Simulation summary

Q: What does B2GP-PLYP-D3(BJ)//ωB97X-D3(BJ) give for the gas-phase dissociation CoCp(NCMe) → CoCp + MeCN (NCMe: acetonitrile) (remark: not checked against measurements; a ground state's spin is unsure; spin-contaminated)?
A: The bond cleavage energy at 0 K is 0.92 eV.

Task: estimate the BEEF-vdW on rev-vdW-DF2 geometries result for an ordered monolayer of the alkyne C10H18 (R-C≡CH → RCC* + ½ H2, R = octyl) on clean RuAl(110) (3.99 molecules/nm², 1 per cell) (remark: this kind of calculation missed its lab check; r2SCAN+rVV10's magnetism here may be an artefact; such changes were mostly too negative).
Answer: WF shift vs. uncoated substrate -0.65 eV

Task: estimate the r²SCAN on r²SCAN+rVV10 geometries result for a surface In atom (bonded to 5 O, and to Cl of the adsorbate; 0.8 Å below the adsorbate-free surface's top heavy atom; one of 2 alike) beside reacted SiHCl3 (split into Cl2HSi (on O) and Cl (on In)) on uncovered (111) face of In2O3 in its bixbyite form (adsorption density 0.56 nm⁻²) (remark: other products may be lower).
Answer: ground-state Bader charge of In 1.90 e, QTAIM charge of In in the presence of the core hole, including the hole's charge 2.31 e and difference between the highest and lowest initial-state In 3d5/2 shifts of like atoms 0.25 eV

Q: What does HSE06 give for a fluorine dopant on an oxygen site adjacent to a fluorine dopant on an oxygen site (F_O–F_O) in alpha-quartz germanium oxide (space group P3121) (charge +1, spin 1/2, about C1 symmetry, nucleus: Ge with 4 O at 1.73 to 1.74 Å, 3.39 Å from the atom with the most spin) (remark: this charge is never the stable one)?
A: The N↑ − N↓ in the atom's Voronoi cell is 0.017 electrons, the PAW-sphere s spin population of the atom is 0.009 electrons, the local p-channel spin population (PAW-sphere projection) is 0.013 electrons and the d-projected spin magnetization within the atom's PAW sphere is 0.002 electrons.

Q: What does LAK on r²SCAN geometries give for an O atom (bonded to 2 In and 2 Zn; 2.93 Å from the defect) at interstitial H (charge +1; as a hydroxyl; nearest metals Zn at 2.3 Å, Zn at 2.4 Å, In at 2.7 Å, Zn at 2.9 Å and In at 2.9 Å) in amorphous oxide of In and Zn in the atomic ratio 2:1 (remark: such values missed their lab check; a learned potential made the glass)?
A: The ¹⁷O quadrupole coupling constant (C_Q) is 2.76 MHz.

Task: estimate the HSE06 ΔSCF on r²SCAN geometries result for a beryllium dopant on an indium site adjacent to a tin dopant on an indium site (Be_In–Sn_In) in zinc blende indium(III) phosphide (space group F-43m) (charge 0, atom: P with 1 Be at 2.30 Å, 1 Sn at 2.54 Å and 2 In at 2.60 Å, 2.3 Å from the defect) (remark: such values missed their lab check, which had only other elements; one k-point can split like atoms by about 0.3 eV).
Answer: P 2p core-level shift (CLS) referenced to the ideal bulk crystal 0.26 eV

Q: What does HSE06 ΔSCF on r²SCAN geometries give for Re on Al's site in wurtzite AlN (space group P63mc) (charge +4, atom: N with 1 Re at 1.83 Å and 3 Al at 2.07 to 2.08 Å, 1.8 Å from the defect) (remark: such values missed their lab check)?
A: The N 1s core-level shift (CLS) referenced to the ideal bulk crystal is 4.06 eV.

Task: estimate the r²SCAN on HSE06 geometries result for vanadium (V, which isn't a vacancy) on Si's site in 4H-SiC (space group P63mc) (4H polytype, charge -1, spin 1, on the quasi-cubic site of Si, about C3v symmetry, nucleus: C with 4 Si at 1.90 to 1.91 Å, 3.06 Å from the atom with the most spin) (remark: in a test radical the isotropic part was over 25% off the all-electron value).
Answer: isotropic HFCC for ¹³C -0.97 MHz and dipolar ¹³C hyperfine coupling constant T (A∥ = a_iso + 2T) 0.67 MHz

Q: What does r²SCAN on HSE06 geometries give for a fluorine dopant on an oxygen site adjacent to a magnesium dopant on a hafnium site (F_O–Mg_Hf) in monoclinic hafnium dioxide (space group P21/c) (charge 0, spin 1/2, on the O site with 3 Hf at a mean 2.08 Å, about C1 symmetry, nucleus: O with 2 Hf at 2.00 to 2.01 Å and 1 Mg at 2.13 Å, 2.72 Å from the atom with the most spin) (remark: this charge is never the stable one)?
A: The quadrupolar coupling constant χ of oxygen-17 is 1.36 MHz and the N↑ − N↓ in the atom's Voronoi cell is 0.061 electrons.

Q: What does RPBE on rescaled r²SCAN geometries give for a free-standing [110] NW (diameter 1.07 nm) of purple gold (space group Fm-3m) (wire stoichiometry Al14Au7, 21 atoms in the 1D unit cell, temperature 300 K, axial current flow) (remark: not checked against measurements; partly reconstructed from the ideal cut)?
A: The ballistic Landauer conductance is 6.61 G₀, the area-specific ballistic conductance G_bal/A is 0.557 ×10¹⁵ S/m², the specific ballistic conductance (G/A) divided by its bulk value is 0.798 and the conductivity normalised by its bulk value at the same constant τ is 0.547.

Q: What does TASK give for an arsenic vacancy with F added, close to the interface between Al2O3 and In-terminated InAs(001) (InAs side, 2.0 Å from interface 1, i.e. the upper (001) face of InAs with cation termination meeting Al2O3) (remark: one site in one model; includes a wider rearrangement of the stack; its depth differs with its charge; the same calculation in HSE06 missed its lab check)?
A: The energy of the +2/0 transition level relative to the valence-band edge of InAs is 0.40 eV.

Task: estimate the r²SCAN ΔSCF result for a germanium dopant on a zirconium site adjacent to a germanium dopant on a zirconium site (Ge_Zr–Ge_Zr) in monoclinic zirconium oxide (charge 0, atom: Ge with 6 O at 1.87 to 2.28 Å, part of the defect) (remark: such values missed their lab check).
Answer: Ge 2p XPS chemical shift vs. Ge on the Zr site (q = 0) -0.10 eV, initial-state term of ΔEB(Ge 2p) (reference: Ge on the Zr site, defect charge 0) -0.12 eV and final-state component of the Ge 2p CLS (vs. Ge_Zr with q = 0) 0.02 eV

Q: What does r²SCAN on r²SCAN+rVV10 geometries give for a C atom (in CHO2; bonded to H and 2 O) of reacted HCOOH (split into CHO2 (on Y) and H (on O)) on uncovered (111) face of Y2O3 in its bixbyite form (adsorption density 0.52 nm⁻²) (remark: other products may be lower; less sure, as electrons probably drifted into a level that the hole pulls down)?
A: The QTAIM charge of C in the presence of the core hole, including the hole's charge is 0.50 e and the change in adsorbate Bader electron population from the ground state to the core-hole state (overestimates electron transfer) is 0.45.

Task: estimate the LAK on r²SCAN geometries result for a Zn atom (bonded to 4 O; 3.67 Å from the defect) at an O vacancy (charge 0; the missing O was bonded to 4 Zn; nearest metals Zn at 1.4 Å, Zn at 1.4 Å, Zn at 1.7 Å, Zn at 3.1 Å and Zn at 3.4 Å) in amorphous oxide of Ga and Zn in the atomic ratio 1:2 (remark: such values missed their lab check; a learned potential made the glass).
Answer: ⁶⁷Zn quadrupole coupling constant (C_Q) 18.4 MHz

Q: What does PBE0-D3(BJ)//ωB97X-D3(BJ) give for the gas-phase dissociative ionization e⁻ + Cr(CO)4(NMe3) → Cr(CO)4⁺ + NMe3 + 2 e⁻ (remark: not checked against measurements; a ground state's spin is unsure)?
A: The thermochemical onset at 0 K is 8.39 eV.

Q: What does r2SCAN give for an In atom (bonded to 6 O; 2.91 Å from the defect) at interstitial H (charge -1; as H on metal; nearest metals Ga at 1.5 Å, Ga at 2.6 Å, Ga at 2.6 Å, In at 2.9 Å and Zn at 3.2 Å) in In-Ga-Zn oxide (amorphous, 1:4:1 metal atomic ratio) (remark: such values missed their lab check, which had only other elements; a learned potential made the glass; usually not the lowest form at this charge; includes a lasting rearrangement of the glass)?
A: The ¹¹⁵In C_Q is -132 MHz and the EFG asymmetry parameter η is 0.84.